First-principles data

Task: estimate the AM05 result for BaSiCl4F2 (space group I4/mmm, tetragonal).
Answer: ΔHf -2.20 eV/atom

Task: estimate the PET-OMat-S+D3(BJ) (machine-learned potential) result for Mg3Cd2ZnTe6 (space group P3m1, trigonal).
Answer: ΔHf -0.57 eV/atom

Q: What does PET-OMat-S+D3(BJ) (machine-learned potential) give for Zn2TeS (space group P1)?
A: The ΔHf is -0.49 eV/atom.

Task: estimate the LDA result for Sn2GePb5 (space group Cmm2, orthorhombic).
Answer: ΔHf 0.17 eV/atom

Q: What does LAK give for Al5PAs3Sb (space group Imm2, orthorhombic) (remark: doubtful: it includes the strain energy of another functional's geometry)?
A: The ΔHf is -0.51 eV/atom.

Task: estimate the r²SCAN+D4 result for Rb4HClBr2 (space group P2/m, monoclinic).
Answer: ΔHf -1.67 eV/atom

Task: estimate the r²SCAN+rVV10 result for Sr2Cu2HgO2Se2 (space group I4/mmm, tetragonal).
Answer: ΔHf -1.28 eV/atom

Q: What does GGA-PBEsol give for K2ZnSe2 (space group Ibam, orthorhombic)?
A: The ΔHf is -1.03 eV/atom.

Task: estimate the r²SCAN result for ZnSnSSe (space group R-3m, rhombohedral).
Answer: ΔHf -0.46 eV/atom

Q: What does MS1 give for B2Al2NAs3 (space group C2, monoclinic)?
A: The ΔHf is -0.27 eV/atom.

Task: estimate the GGA-PBEsol result for Rb2Sc2F4BrCl3 (space group I4mm, tetragonal).
Answer: ΔHf -2.91 eV/atom

Q: What does vdW-DF-cx give for SnGe8Pb3 (space group Pmm2, orthorhombic) (remark: doubtful: it includes the strain energy of another functional's geometry)?
A: The ΔHf is 0.19 eV/atom.